InGaSSe, freestanding sheet by PBE -> direction-averaged hole mass m$_h$ (harmonic mean) 0.300 m_e
rhombohedral silver hydrogen fluoride (AgHF$_2$) [R$\bar{3}$m, #166] by PBEsol (remark: doubtful) -> direction-averaged hole mass m$_h$ (harmonic mean) 5.042 m_e
Al4Se3S [P3m1], -1.5% biaxial strain in the (0001) plane by r²SCAN -> direction-averaged hole mass m$_h$ (harmonic mean) 0.501 m_e
orthorhombic molybdenum chromium oxide (MoCrO$_6$) [Amm2, #38], -1.5% biaxial strain parallel to (001) by PBEsol -> direction-averaged hole mass m$_h$ (harmonic mean) 1.492 m_e, elastic strain energy 3.697 meV atom⁻¹, direction-averaged in-plane stress σ$_{ip}$ (positive for tension) -2.679 GPa
rhombohedral barium titanium oxide by GLLB-SC (remark: doubtful: the result may have an error that comes from the set-up or the analysis) -> direction-averaged hole mass m$_h$ (harmonic mean) 1.436 m_e
rhombohedral Ga$_5$Al$_3$P$_4$As$_4$ [R3m, #160] by PBEsol+D3(BJ) -> direction-averaged hole mass m$_h$ (harmonic mean) 0.226 m_e
TiSiC2 [P3m1], +2.4% biaxial strain in the (0001) plane, other dimensions held by GLLB-SC -> direction-averaged hole mass m$_h$ (harmonic mean) 0.655 m_e
tetragonal scandium gallium nitride (ScGaN$_2$) [I4$_1$/amd, #141] by PBEsol -> direction-averaged hole mass m$_h$ (harmonic mean) 0.501 m_e
Ge$_2$PtS$_3$Se$_3$, freestanding sheet by PBE -> direction-averaged hole mass m$_h$ (harmonic mean) 0.349 m_e
indium monotelluride (InTe), freestanding sheet by LDA -> direction-averaged hole mass m$_h$ (harmonic mean) 3.764 m_e
monoclinic Y$_2$GeSiO$_7$ [Cm, #8], uniaxial strain ∥ [001]: +2%, transverse dimensions constant by PBEsol (remark: doubtful) -> direction-averaged hole mass m$_h$ (harmonic mean) 3.284 m_e
tetragonal sodium mercury oxide (Na$_2$HgO$_2$) [I4/mmm, #139], +2.4% biaxial strain parallel to (001) by LDA (remark: doubtful) -> direction-averaged hole mass m$_h$ (harmonic mean) 1.732 m_e